Calculated properties

| Compound | Symmetry | System | Theory | Result |
|---|---|---|---|---|
| gaseous W(CO)5(SMe2)⁻ | - | doublet, in loosely held pieces, anion of: pentacarbonyl(dimethyl sulfide)tungsten | ωB97X-D3(BJ) | closest W-C distance 1.950 Å; r(W-S) 5.165 Å |
| C1 W1 | #187 | WC-type structure, under a constant hydrostatic pressure of 8 GPa, in tension along [2-1-10], other stresses relaxed, stress and strain counted from the hydrostatic state | r2SCAN meta-GGA | minimum W–C distance at maximum stress among atoms that are neighbors in the unstrained crystal 2.13 Å; length of the longest original W–C bond at the stress maximum 2.34 Å |